Computed values

## Li6Au2IBr3 in C2, No. 5
DFT-LDA results
mean electron mass: 0.53 m_e

## Ba2AgP in R3m, No. 160
r²SCAN results
mean electron mass: 0.42 m_e

## Ca2PBr in R-3m, No. 166
GLLB-SC results
mean electron mass: 0.48 m_e

## Ag2TaAsO6 in P-1, No. 2
r²SCAN results
mean electron mass: 0.58 m_e

## Hf3S5Se in Cm, No. 8
rVV10 results
remark: doubtful
mean electron mass: 0.60 m_e

## AuAlS2 in P42/m, No. 84
GGA-PBEsol results
mean electron mass: 0.51 m_e

## KSrTlCl6 in P312, No. 149
r²SCAN results
mean electron mass: 0.98 m_e

## MoTeSe in Cm, No. 8
r2SCAN+rVV10 results
remark: doubtful
mean electron mass: 0.64 m_e

## ordered Mg0.5Hg0.5S in Pmc21, No. 26
AK13 results
mean electron mass: 0.39 m_e

## KRbAl2Te4 in P2/m
TASK results
mean electron mass: 0.83 m_e

## ScPO4 in Cmmm, No. 65
r²SCAN results
mean electron mass: 0.55 m_e

## TiMnRhSi in F-43m, No. 216
r²SCAN results
mean electron mass: 0.56 m_e